Computed values

According to r²SCAN+rVV10 with HSE06 band edges, sodalite-type Ca4Al6O13 (100) covered by cubic CaTe (100) has a valence band discontinuity ΔEv (positive if higher in CaTe) of 4.05 eV and a conduction band discontinuity ΔEc (positive if higher in CaTe) of 0.478 eV.
At the r²SCAN+rVV10 with HSE06 band edges level, cubic SrF2 (111) covered by monoclinic V2O5 (001) shows a valence band discontinuity ΔEv (positive if higher in V2O5) of -0.626 eV and a conduction band discontinuity ΔEc (positive if higher in V2O5) of -6.86 eV.
Experiment gives the interface of SnO2 with SrTiO3 a valence band offset of 0.85 eV (SrTiO3's edge is the higher). According to r²SCAN+rVV10 with HSE06 band edges, tetragonal SnO2 (100) covered by cubic SrTiO3 (100), lattice match 2 has a valence band discontinuity ΔEv (positive if higher in SrTiO3) of 0.969 eV and a conduction band discontinuity ΔEc (positive if higher in SrTiO3) of 1.45 eV.
According to r²SCAN+rVV10 with HSE06 band edges, rhombohedral MgPdF6 (01-12) covered by monoclinic InTaO4 (010) has a valence band discontinuity ΔEv (positive if higher in InTaO4) of 2.71 eV and a conduction band discontinuity ΔEc (positive if higher in InTaO4) of 3.84 eV.
At the r²SCAN+rVV10 with HSE06 band edges level, F-43m BN(110) on P63/mmc WSe2(0001) shows a valence band discontinuity ΔEv (positive if higher in BN) of -2.93 eV and a conduction band discontinuity ΔEc (positive if higher in BN) of 1.45 eV.
At the r²SCAN+rVV10 with HSE06 band edges level, tetragonal Rb2HgO2 (001) covered by tetragonal BaTiO3 (100), lattice match 2 shows a valence band discontinuity ΔEv (positive if higher in BaTiO3) of -1.84 eV and a conduction band discontinuity ΔEc (positive if higher in BaTiO3) of -1.95 eV.
According to r²SCAN+rVV10 with HSE06 band edges, tetragonal Cu2ZnGeSe4 (001) covered by monoclinic Y2MoO6 (100) has a valence band discontinuity ΔEv (positive if higher in Y2MoO6) of -2.31 eV and a conduction band discontinuity ΔEc (positive if higher in Y2MoO6) of 0.223 eV.
At the r²SCAN+rVV10 with HSE06 band edges level, P-1 Te3SeO8(001) on C2/c Y2SiO5(20-1) shows a valence band discontinuity ΔEv (positive if higher in Te3SeO8) of 0.440 eV and a conduction band discontinuity ΔEc (positive if higher in Te3SeO8) of -2.20 eV.
According to r²SCAN+rVV10 with HSE06 band edges, rhombohedral Bi2Te2Se (0001) covered by palmierite-type Ba3P2O8 (0001) has a valence band discontinuity ΔEv (positive if higher in Ba3P2O8) of -0.494 eV and a conduction band discontinuity ΔEc (positive if higher in Ba3P2O8) of 6.27 eV.
At the r²SCAN+rVV10 with HSE06 band edges level, tetragonal Cu2ZnGeS4 (001) covered by trigonal La2O3 (01-11) shows a valence band discontinuity ΔEv (positive if higher in La2O3) of -1.93 eV and a conduction band discontinuity ΔEc (positive if higher in La2O3) of 1.69 eV.
At the r²SCAN+rVV10 with HSE06 band edges level, cubic SrTiO3 (110) covered by monoclinic Cu2SnS3 (010) shows a valence band discontinuity ΔEv (positive if higher in Cu2SnS3) of 2.68 eV and a conduction band discontinuity ΔEc (positive if higher in Cu2SnS3) of -0.0500 eV.
According to r²SCAN+rVV10 with HSE06 band edges, orthorhombic Ba2ZnAs2 (010) covered by cubic GeTe (100) has a valence band discontinuity ΔEv (positive if higher in GeTe) of 0.467 eV and a conduction band discontinuity ΔEc (positive if higher in GeTe) of -0.368 eV.
At the r²SCAN+rVV10 with HSE06 band edges level, tetragonal CuInS2 (101) covered by trigonal MgAl2C2 (10-11) shows a valence band discontinuity ΔEv (positive if higher in MgAl2C2) of 0.709 eV and a conduction band discontinuity ΔEc (positive if higher in MgAl2C2) of 2.05 eV.
According to r²SCAN+rVV10 with HSE06 band edges, tetragonal XeF2 (101) covered by cubic InP (110) has a valence band discontinuity ΔEv (positive if higher in InP) of 2.15 eV and a conduction band discontinuity ΔEc (positive if higher in InP) of -0.345 eV.
According to r²SCAN+rVV10 with HSE06 band edges, cubic RuSi (100) covered by rhombohedral ScAlCO (01-12) has a valence band discontinuity ΔEv (positive if higher in ScAlCO) of 0.133 eV and a conduction band discontinuity ΔEc (positive if higher in ScAlCO) of 0.605 eV.
According to r²SCAN+rVV10 with HSE06 band edges, rock-salt CdO (100) covered by trirutile MgTa2O6 (100) has a valence band discontinuity ΔEv (positive if higher in MgTa2O6) of -0.641 eV and a conduction band discontinuity ΔEc (positive if higher in MgTa2O6) of 2.92 eV.
At the r²SCAN+rVV10 with HSE06 band edges level, monoclinic V2O5 (001) covered by trigonal CaO2H2 (0001) shows a valence band discontinuity ΔEv (positive if higher in CaO2H2) of 1.65 eV and a conduction band discontinuity ΔEc (positive if higher in CaO2H2) of 4.96 eV.
According to r²SCAN+rVV10 with HSE06 band edges, trigonal SrZn2P2 (0001) covered by cubic Rb2Te (111) has a valence band discontinuity ΔEv (positive if higher in Rb2Te) of -1.02 eV and a conduction band discontinuity ΔEc (positive if higher in Rb2Te) of 0.0570 eV.
According to r²SCAN+rVV10 with HSE06 band edges, hexagonal CdSe (11-20) covered by cubic In2O3 (100) has a valence band discontinuity ΔEv (positive if higher in In2O3) of -1.93 eV and a conduction band discontinuity ΔEc (positive if higher in In2O3) of -0.785 eV.
At the r²SCAN+rVV10 with HSE06 band edges level, tetragonal AlInP2 (100) [zincblende (110)] covered by rhombohedral InSe (0001) shows a valence band discontinuity ΔEv (positive if higher in InSe) of 0.0504 eV and a conduction band discontinuity ΔEc (positive if higher in InSe) of -1.01 eV.
At the r²SCAN+rVV10 with HSE06 band edges level, C2/m SrBi2O4(100) on P63/mmc BN(0001) shows a valence band discontinuity ΔEv (positive if higher in SrBi2O4) of 1.32 eV and a conduction band discontinuity ΔEc (positive if higher in SrBi2O4) of -0.662 eV.
At the r²SCAN+rVV10 with HSE06 band edges level, cubic Gd2O3 (110) covered by chalcopyrite CuBS2 (101) (remark: 4f levels left out) shows a valence band discontinuity ΔEv (positive if higher in CuBS2) of 1.76 eV and a conduction band discontinuity ΔEc (positive if higher in CuBS2) of -0.898 eV.
At the r²SCAN+rVV10 with HSE06 band edges level, tetragonal PbTiO3 (100) covered by cubic BAs (110) shows a valence band discontinuity ΔEv (positive if higher in BAs) of 1.69 eV and a conduction band discontinuity ΔEc (positive if higher in BAs) of 0.585 eV.
At the r²SCAN+rVV10 with HSE06 band edges level, orthorhombic Ta3N5 (001) covered by trigonal SnSe2 (0001) shows a valence band discontinuity ΔEv (positive if higher in SnSe2) of -0.654 eV and a conduction band discontinuity ΔEc (positive if higher in SnSe2) of -1.62 eV.